At the rev-vdW-DF2 level, Pd substituting for one Ti atom at a depth of 4.5 Å in Ti(0001) (remark: magnetic, but relaxed without spin) shows a vertical position of Pd above the clean surface's outermost atoms of -4.51 Å, a distance of Pd from the ideal lattice position of 0.02 Å, a minimum Pd–Ti interatomic distance of 2.82 Å, a partial charge on Pd from Bader analysis of -1.83 e and a maximum host-atom displacement Δr_max of 0.09 Å.

According to rev-vdW-DF2, Pd substituting for one Si atom at a depth of 4.5 Å in Si-terminated IrSi(011) (axes b < a < c) (remark: a whole plane shifted sideways, so it may depend on the slab's size) has a vertical position of Pd above the clean surface's outermost atoms of -4.47 Å, a distance of Pd from the ideal lattice position of 0.58 Å, a minimum Pd–Ir interatomic distance of 2.55 Å, a minimum Pd–Si interatomic distance of 2.73 Å, a partial charge on Pd from Bader analysis of -0.08 e and a maximum host-atom displacement Δr_max of 0.70 Å.